Formula  Theory  Remark  Bond strength as the dissociation enthalpy at T = 298 K [kJ mol⁻¹]
gas-phase reaction IrF → Ir + F  CCSD(T)//PBE0-D3(BJ)  not checked against measurements; spin-orbit coupling is treated only roughly; the program warned about an electronic state  356.3
the gas-phase reaction RhBr2 → RhBr + Br  CCSD(T)//PBE0-D3(BJ)  not checked against measurements; spin-orbit coupling is treated only roughly; the program warned about an electronic state  251.4